Crystal  System  Method  Remark  ⁶⁹Ga isotropic hyperfine coupling [MHz]  Axial hyperfine coupling constant b of ⁶⁹Ga (with A∥ = a + 2b) [MHz]
hexagonal GaN  complex formed by an iron dopant on a gallium site and a nitrogen interstitial, charge -1, spin 3/2, about Cs symmetry, nucleus: Ga with 4 N at 1.86 to 1.94 Å, 3.35 Å from the atom with the most spin, mean of 2 alike  PBEsol on HSE06 geometries  the isotropic part lacks core polarization  28.7  1.57